Simulation summary

formula  symmetry  theory  result
Ga₂CrSbO₈  Cmmm  r²SCAN+U  energy above hull 70 meV/atom; density 6.00 g/cm³; formation energy with spin-orbit coupling -1.849 eV/atom
BaCaO₂  Pnma  r²SCAN + spin-orbit coupling  valence spin splitting 0.00 meV; valence spin splitting coefficient α 0.00 eV Å; conduction spin splitting 0.00 meV; conduction spin splitting coefficient α 0.00 eV Å
NbRu₅Si₄  P4/mmm  r2SCAN meta-GGA  interband ε2 (0.5 eV) 28; interband ε2 (0.75 eV) 15; interband ε2 (1 eV) 14; interband ε2 (1.25 eV) 11; interband ε2 (1.5 eV) 10; interband ε2 (2 eV) 14
double perovskite Sr₂NiIrO₆  P2₁/c  r²SCAN+U  elastic constant (C46) -2.6 GPa
C₆H₁₀CdN₄O₈S₂  P2₁/c  r²SCAN+rVV10  mean Bader charge (Cd) 1.41 e; mean Bader charge (C) 0.29 e; mean Bader charge (O) -1.37 e; mean Bader charge (N) -0.82 e; mean Bader charge (H) 0.42 e; mean Bader charge (S) 3.43 e
Ca3N  P63/mcm  r²SCAN+rVV10  elastic constant (C11) 48.2 GPa; elastic constant (C12) 14.1 GPa; elastic constant (C13) 4.9 GPa; elastic constant (C33) 116 GPa; elastic constant (C44) 5.7 GPa
ZrFeNiSi2  I-4m2  r2SCAN meta-GGA  net magnetic moment 0.0 μB per atom
RbCuThS₃  Cmcm  r²SCAN+rVV10  mean electron effective mass 1.10 electron masses